Computed values

Task: estimate the DFT-HSE06 result for Sr2MnTeO6(100) (I4/m) (8.4 Å film) (remark: not the ground state).
Answer: largest on-site spin moment 3.443 Bohr magnetons

Q: What does PET-OMAD-S (machine-learned potential) give for Al4NPAs2 (Pmm2)?
A: The Voigt–Reuss–Hill shear modulus is 46.83 GPa, the modulus of elasticity (Hill average) is 119.4 GPa, the frequency of the highest optical mode at Γ in the computed cell is 599.0 cm^-1, the ν (Hill average) is 0.275, the Vickers hardness predicted by an empirical model is 7.071 GPa and the longitudinal sound velocity vl (polycrystalline) is 6.652 km/s.

Task: estimate the DFT-PBEsol result for iridium at the germanium position (Ir_{Ge}) in GeS2 (I-42d) (10% Ir).
Answer: net μ_spin per cell 1 Bohr magnetons and largest on-site spin moment 0.332 Bohr magnetons

Q: What does SevenNet-l3i5 (machine-learned potential) give for Ta8Ni (I4/mmm)?
A: The V/N is 17.6 Å³ per atom.

Task: estimate the DFT-r2SCAN result for a neutral Sc vacancy (site 3 of 3) in YSc6InN8 (P4/mmm) (32-atom cell).
Answer: average outward breathing displacement of the defect's nearest neighbours 0.149 Å and maximum displacement of a host atom from its unrelaxed position 0.149 Å

Q: What does DFT-r2SCAN give for MoMn2B4 (Immm) (remark: doubtful: it includes the strain energy of another functional's geometry)?
A: The enthalpy of formation is -0.44 eV/atom.

Q: What does BEEF-vdW give for a neutral germanium-on-zinc antisite (Ge_{Zn}) (8-fold site) in ordered Ru2ZnSn0.5Ge0.5 (P4/mmm) (32-atom cell)?
A: The D(E) averaged from about 0.4 eV below to about 0.4 eV above EF is 0.844 states/eV per atom.

Task: estimate the r²SCAN+rVV10 result for the (101) surface of CaCu8As4 (I4/m) (7.1 Å film) (remark: doubtful: it includes the strain energy of another functional's geometry).
Answer: surface energy γ 1.05 J m-2

Task: estimate the ωB97X result for gamma-TeO2 (P212121).
Answer: calculated widest DOS gap near the Fermi level EF 9.098 eV and calculated gap between the highest occupied and lowest unoccupied levels 9.098 eV
Measurements on TeO2 (amorphous) find an optical gap of 3.79 eV (bulk glass).

Task: estimate the r²SCAN+D3(BJ) result for a free-standing 2D crystal of USeO5 (P2_1/m) (1 layer).
Answer: nearest-neighbor distance averaged over all atoms 1.726 Å, thickness between the outermost atoms 3.218 Å, a 4.306 Å and unit-cell parameter b 9.529 Å

Task: estimate the DFT-HSE06 result for the (010) surface of La3Ni4Ga2 (C2/m) (8.4 Å film).
Answer: WF 3.23 eV

Q: What does BEEF-vdW give for the (10-10) surface of Y6MoSb2 (P-62m) (21.0 Å film)?
A: The WF is 3.14 eV.

Q: What does DFT-PBEsol give for a neutral Ne interstitial in KTlSe2 (I4/mcm) (32-atom cell, from the pure elements)?
A: The E_form is 1.25 eV.

Task: estimate the r²SCAN+rVV10 result for palladium at the iridium position (Pd_{Ir}) (13-fold site) in Ti5MnIr6 (Immm) (1 in 12).
Answer: substitution energy E_sub 0.77 eV

Q: What does DFT-PBEsol give for a (11-20)-cut slab of GdB2 (about 8 Å thick, with Sc for the outermost Gd)?
A: The nearest-neighbor distance averaged over all atoms is 2.014 Å, the thickness between the outermost atoms is 6.338 Å and the dNN between a substituted site and the rest of the film is 2.619 Å.

Q: What does WC give for MgRh2Al(110) (P4/mmm) (6.4 Å film)?
A: The WF is 4.31 eV.